Calculated properties

At the r2SCAN level, BaAgGa2 [R-3m] shows an Ag–Ga nearest-neighbor distance of 2.67 Å and a Ba–Ga nearest-neighbor distance of 3.48 Å.
At the r2SCAN level, VW3P8 [Cm] shows a shortest P–P bond length of 2.19 Å, a V–P nearest-neighbor distance of 2.41 Å and a W–P nearest-neighbor distance of 2.47 Å.
According to r2SCAN, Rb4MgCdSn2 [C2/m] has a Cd–Sn nearest-neighbor distance of 2.78 Å, a Mg–Sn nearest-neighbor distance of 2.78 Å and a shortest Rb–Rb bond length of 3.90 Å.
At the r2SCAN+U+rVV10 level, RbFe2SnBr8 [P1] shows a Fe–Br nearest-neighbor distance of 2.34 Å, a Sn–Br nearest-neighbor distance of 2.76 Å and a Rb–Br nearest-neighbor distance of 3.42 Å.
According to r2SCAN, ordered Hf0.5Zr1.5Zn [P4/mmm] has a Zr–Zn nearest-neighbor distance of 2.89 Å and a Hf–Zr nearest-neighbor distance of 3.15 Å.
According to r2SCAN, SrLaIn6 [Pmm2] has a shortest In–In bond length of 3.11 Å, a La–In nearest-neighbor distance of 3.38 Å and a Sr–In nearest-neighbor distance of 3.43 Å.
According to r2SCAN, Sr2CaAg6 [P6/mmm] has a shortest Ag–Ag bond length of 2.73 Å, a Ca–Ag nearest-neighbor distance of 3.35 Å and a Sr–Ag nearest-neighbor distance of 3.38 Å.
According to r2SCAN, BaCa4Ag5 [P4/mmm] has a Ca–Ag nearest-neighbor distance of 3.14 Å and a Ba–Ag nearest-neighbor distance of 3.53 Å.